Calculations on a Si substitutional on Hf next to a H interstitial defect in polar orthorhombic HfO2 in #29 (charge 0, spin 1/2, about C1 symmetry, nucleus: H with 1 O at 1.00 Å and 1 Hf at 2.57 Å, part of the defect, 1.88 Å from the atom with the most spin) with r²SCAN on HSE06 geometries (remark: this charge is never the stable one; the electron may be partly the host's own) yield an isotropic ¹H hyperfine coupling a of 5.57 MHz, an axial ¹H hyperfine coupling b (A∥ = a + 2b) of 36.7 MHz and a net spin on the atom (in its Voronoi cell) of 0.219 electrons. With PBEsol on HSE06 geometries, we obtain for F on O's site next to interstitial H in ZrSiO4 in I41/amd (charge +1, spin 1/2, about C1 symmetry, nucleus: H with 1 O at 0.99 Å, part of the defect, 2.83 Å from the atom with the most spin) (remark: this charge is never the stable one) an isotropic ¹H hyperfine coupling a of 7.47 MHz, an axial ¹H hyperfine coupling b (A∥ = a + 2b) of 1.85 MHz and a net spin on the atom (in its Voronoi cell) of 0.006 electrons. Calculations on a H interstitial defect in zincblende InP (charge 0, spin 1/2, about C3v symmetry, nucleus: H with 1 P at 1.46 Å, part of the defect, 4.48 Å from the atom with the most spin) with PBEsol on HSE06 geometries (remark: this charge is never the stable one) yield an isotropic ¹H hyperfine coupling a of 190 MHz, an axial ¹H hyperfine coupling b (A∥ = a + 2b) of 0.96 MHz and a net spin on the atom (in its Voronoi cell) of 0.103 electrons. Calculations on a vacancy of Ge next to interstitial H in diamond-cubic Ge in Fd-3m (at the measured lattice, charge 0, spin 1/2, about Cs symmetry, nucleus: H with 1 Ge at 1.54 Å, part of the defect, 2.75 Å from the atom with the most spin) with PBEsol on HSE06 geometries (remark: probably depends on the cell's size; sensitive to the k-mesh; rough, as it's sensitive to the k-mesh) yield an isotropic ¹H hyperfine coupling a of -0.86 MHz and an axial ¹H hyperfine coupling b (A∥ = a + 2b) of 1.39 MHz. With DD-PBE0 on HSE06 geometries, we obtain for a Li substitutional on Ga next to a H interstitial defect in wurtzite GaN in #186 (charge +1, spin 1, about Cs symmetry, nucleus: H with 1 N at 1.02 Å, part of the defect, 2.79 Å from the atom with the most spin) an isotropic ¹H hyperfine coupling a of 0.59 MHz, an axial ¹H hyperfine coupling b (A∥ = a + 2b) of 1.40 MHz and a net spin on the atom (in its Voronoi cell) of 0.005 electrons. Calculations on a La substitutional on Hf next to a H interstitial defect in ordered Hf0.5Zr0.5O2 in #7 (polar orthorhombic phase, Hf and Zr in alternate (001) planes, charge +1, spin 1/2, about C1 symmetry, nucleus: H with 1 O at 0.98 Å, 1 Zr at 2.41 Å, 1 Hf at 2.47 Å and 1 La at 2.92 Å, part of the defect, 5.01 Å from the atom with the most spin) with DD-PBE0 on HSE06 geometries (remark: a lower, rearranged state exists) yield an isotropic ¹H hyperfine coupling a of 0.02 MHz, an axial ¹H hyperfine coupling b (A∥ = a + 2b) of 0.47 MHz and a net spin on the atom (in its Voronoi cell) of 0.000 electrons. With r²SCAN on HSE06 geometries, we obtain for a H interstitial defect next to a H interstitial defect in theta-Al2O3 in #12 (charge -1, spin 1/2, about C1 symmetry, nucleus: H with 1 O at 1.50 Å, part of the defect and with the most spin) (remark: this charge is never the stable one) an isotropic ¹H hyperfine coupling a of 876 MHz, an axial ¹H hyperfine coupling b (A∥ = a + 2b) of 9.83 MHz and a net spin on the atom (in its Voronoi cell) of 0.511 electrons. Calculations on a missing Ge atom next to a H interstitial defect in hexagonal GeO2 (charge 0, spin 1/2, about C1 symmetry, nucleus: H with 1 O at 0.97 Å, part of the defect, 2.2 Å from the atom with the most spin) with PBEsol on HSE06 geometries yield an isotropic ¹H hyperfine coupling a of 0.03 MHz, an axial ¹H hyperfine coupling b (A∥ = a + 2b) of 4.80 MHz and a net spin on the atom (in its Voronoi cell) of -0.001 electrons.